* Hf2Nb3CN4 (space group Cm): PET-MAD-S 1.6 (machine-learned potential) volume 11.4 Å³ per atom
* molybdenum mononitride (space group P63/mmc), biaxially strained by +1.6% in the (0001) plane: vdW-DF-cx density of states within about 0.2 eV of the Fermi level 0.410 states/eV per atom
* PbSnAs2 (space group R3m): PBE+D3(BJ) formation energy 0.09 eV per atom
* Na2TaNbO6 (space group R3): PW91 (remark: doubtful) hole mass (harmonic mean over directions) 3.384 m_e